Within harmonic transition-state theory on optB88-vdW//rev-vdW-DF2, the reaction Rh(CH2CHCH2)3* + H* → Rh(CH2CHCH2)2* + CH3CHCH2* on Rh(100) (remark: the same calculation in rev-vdW-DF2 missed its lab check on barriers; a bond is so stretched that an adsorbate may be little more than its pieces; the saddle is only one stage's, and another may be higher; the barrier may be far too high, as the path may not begin at the reactant's lowest pose; the path may not begin at the reactant's pose; DFT didn't follow the whole path; the saddle is mainly another motion than the bond's breaking) is found to have a log10 of the forward rate constant in s⁻¹ (200 °C, per site at unit coverages) of 0.1, a log10 of the forward rate constant in s⁻¹ (300 °C, per site at unit coverages) of 2.3 and a log10 of the forward rate constant in s⁻¹ (400 °C, per site at unit coverages) of 3.9.